DFT results

When the $\mathrm{Mg_{Si}}$–$\mathrm{C_{O}}$ pair in α-quartz SiO$_2$ (charge -1, spin 1/2, about C1 symmetry, nucleus: Mg with 3 O at 1.85 to 2.41 Å and 1 C at 2.06 Å, part of the defect, 2.06 Å from the atom with the most spin) is calculated with r²SCAN on HSE06 geometries (remark: the isotropic part lacks core polarization), the ²⁵Mg isotropic hyperfine coupling constant is 9.16 MHz and the dipolar hyperfine constant b(²⁵Mg) with A∥ = a + 2b is -0.35 MHz.
We ran r²SCAN on HSE06 geometries on a vacancy of Mg next to interstitial H in MgO (space group Fm-3m) (charge 0, spin 1/2, about C4v symmetry, nucleus: Mg with 6 O at 2.04 to 2.15 Å, 2.14 Å from the atom with the most spin, mean of 4 alike) (remark: HSE06, which gave the structure, may spread the hole too far; the isotropic part lacks core polarization) and found that its ²⁵Mg isotropic hyperfine coupling constant is 2.02 MHz and its dipolar hyperfine constant b(²⁵Mg) with A∥ = a + 2b is -0.13 MHz.
We ran r²SCAN on HSE06 geometries on the $\mathrm{H_{i}}$–$\mathrm{Mg_{Hf}}$ pair in monoclinic HfO$_2$ (charge 0, spin 1/2, about C1 symmetry, nucleus: Mg with 6 O at 2.04 to 2.31 Å and 1 H at 2.09 Å, part of the defect, 2.56 Å from the atom with the most spin) (remark: this charge is never the stable one; the isotropic part lacks core polarization) and found that its ²⁵Mg isotropic hyperfine coupling constant is 1.75 MHz and its dipolar hyperfine constant b(²⁵Mg) with A∥ = a + 2b is -0.21 MHz.
When $\mathrm{Mg_{Al}}$ in α-Al$_2$O$_3$ (space group R$\bar{3}$c, No. 167) (charge 0, spin 1/2, about C1 symmetry, nucleus: Mg with 6 O at 1.90 to 2.34 Å, part of the defect, 2.34 Å from the atom with the most spin) is calculated with HSE06 (remark: the isotropic part lacks core polarization), the ²⁵Mg isotropic hyperfine coupling constant is 2.41 MHz and the dipolar hyperfine constant b(²⁵Mg) with A∥ = a + 2b is -0.40 MHz.